{"formula": "tetragonal BeNiS2", "sg": "No. 115", "xc": "r2SCAN+rVV10", "magnetic moment per atom [Bohr magnetons per atom]": 0.00}
{"formula": "Ca3SnS4", "sg": "Pmn21", "xc": "r²SCAN", "magnetic moment per atom [Bohr magnetons per atom]": 0.00}
{"formula": "ZnFeOCl3", "sg": "P-4m2", "xc": "r2SCAN+U+rVV10", "magnetic moment per atom [Bohr magnetons per atom]": 0.00}
{"formula": "tetragonal RbNbO3", "sg": "No. 87", "xc": "r²SCAN", "magnetic moment per atom [Bohr magnetons per atom]": 0.00}